Calculated properties

When a free-standing (101) film of 6 cation layers cut from tetragonal (P42/nmc) ZrO2 (indexed on a 3.6 × 3.6 × 5.2 Å cell, bare, doped with 2 Sm for Zr and 1 O vacancy per 45 Å² cell, dopants in the outermost cation layer) is calculated with PBEsol on r2SCAN+rVV10 geometries (remark: not checked against measurements), the E_sol, Sm from bixbyite Sm2O3, monoclinic ZrO2 given off is -0.779 eV per Sm and the ΔE_vac(doped) − ΔE_vac(undoped) with ΔE_vac taken as dopant-side face minus far face is -0.59 eV.